## Al6Tc [Cmcm]
r2SCAN results
density ρ: 3.88 g cm⁻³
energy relative to competing phases: 14 meV per atom
E_coh per atom: 4.25 eV atom⁻¹
D(E_F): 0.22 per eV per atom
lab value: density 3.83 g/cm³ (X-ray)

## NiMn3O8·4H2O [P-1]
HSE06 results
theoretical minimum direct band gap: 2.34 eV